Calculated properties

- NH2/NH-terminated β-Si3N4(0001) (6.0 NH2/nm², 6.0 NH/nm²), etch step (*N)2(*NH)SiCl + HF(g) → (*N)(*NH)SiClF + *NH (HF breaking the Si-N back bond (to *N)), computational cell spanning 1.50 nm² in the surface plane: HSE06-D3(BJ)//r2SCAN+rVV10 with a CCSD(T) cluster correction (remark: not checked against measurements) adsorption energy E_ads before reaction (negative = exothermic) -0.75 eV, E(product) − E(separated reactants) 0.30 eV
- 4H-SiC(0001) with bilayer-height steps and H termination away from the reaction site, reaction CH3Cl(g) → CH3* + Cl* (dissociative adsorption) at two neighbouring atoms of a step's edge (bare C and bare C), cell cross-section 2.62 nm² parallel to the surface: rev-vdW-DF2//r2SCAN+rVV10 (remark: not checked against measurements) E_ads before reaction (negative = bound) -0.27 eV, energy of the product relative to the separated reactants -2.83 eV